First-principles data

Within r2SCAN+rVV10//rev-vdW-DF2, the dissociation of adsorbed NH3 into adsorbed NH2 and H on O-precovered Mo(110) (10.7 O atoms per nm²) (lateral cell area: 1.12 nm²) (remark: not checked against measurements; the layer rearranges into a lower form than its reference; the layer has a lower arrangement that the search missed) is found to have a reaction energy for separately adsorbed reactants and products of -0.40 eV.
Within rev-vdW-DF2, the conversion of adsorbed CH3C(O)2CHC(CH2)O and adsorbed oxygen into adsorbed CH3C(O)2CHC(CH)O and adsorbed OH on Ru(10-11) (remark: not checked against measurements) is found to have a reaction energy for separately adsorbed reactants and products of 0.65 eV.
The reaction BCl3 → BCl2* + Cl* (dissociative adsorption) on clean, OH-free siloxane surface of α-quartz SiO2(0001) (lateral cell size 1.44 nm²) was studied in HSE06-D3(BJ)//r2SCAN+rVV10 (remark: not checked against measurements; may be largely strain), where its product energy relative to the isolated reactants equals 2.62 eV.